1. Cr3 Mn3 S8 (No. 166): r2SCAN density of states at the Fermi level 0.24 per eV per atom
2. Li3NdBi2 (P-3m1): r2SCAN density of states at the Fermi level 0.027 per eV per atom
3. ScGe (Immm): r2SCAN density of states at the Fermi level 0.55 per eV per atom
4. Mo2 Nb3 W2 (No. 166): r2SCAN density of states at the Fermi level 0.47 per eV per atom
5. LaAg2Zn9 (R-3m): r2SCAN density of states at the Fermi level 0.23 per eV per atom
6. La1 Pd2 Sc1 Si2 (No. 164): r2SCAN density of states at the Fermi level 0.37 per eV per atom
7. Zr4AsN3 (P63/mmc): r2SCAN density of states at the Fermi level 0.19 per eV per atom
8. Ho5 Ni1 Sb2 (No. 62): r2SCAN+rVV10 density of states at the Fermi level 0.49 per eV per atom
9. Ag1 Pd2 Tl1 (No. 123): r2SCAN density of states at the Fermi level 0.15 per eV per atom
10. As5 La3 Sc1 (No. 193): r2SCAN density of states at the Fermi level 0.26 per eV per atom
11. Ru3 Sm2 Sn5 (No. 217): r2SCAN density of states at the Fermi level 0.79 per eV per atom
12. Ba2 Ga7 Ni1 (No. 115): r2SCAN density of states at the Fermi level 0.50 per eV per atom
13. Ag3 Au6 In1 (No. 11): r2SCAN density of states at the Fermi level 0.27 per eV per atom
14. CaCu2Al2 (I4/mmm): r2SCAN density of states at the Fermi level 0.46 per eV per atom
15. Ag2 Au1 Ba1 (No. 166): r2SCAN density of states at the Fermi level 0.40 per eV per atom
16. B1 S4 Y5 (No. 87): r2SCAN density of states at the Fermi level 0.27 per eV per atom
17. LaCuGe (P63/mmc): r2SCAN density of states at the Fermi level 0.19 per eV per atom
18. AgSn3Te4 (P2/c): r2SCAN+rVV10 density of states at the Fermi level 0.43 per eV per atom
19. Ga3 Hf2 (No. 83): r2SCAN density of states at the Fermi level 0.45 per eV per atom
20. Hf3S4 (Cmmm): r2SCAN density of states at the Fermi level 0.40 per eV per atom
21. Au3 Ba1 Mg9 (No. 12): r2SCAN density of states at the Fermi level 0.46 per eV per atom
22. O4 Pd2 Y1 (No. 88): r2SCAN density of states at the Fermi level 0.34 per eV per atom
23. CaPd2In4 (Pnma): r2SCAN density of states at the Fermi level 0.40 per eV per atom
24. Ge5 Ir3 La2 (No. 72): r2SCAN density of states at the Fermi level 0.36 per eV per atom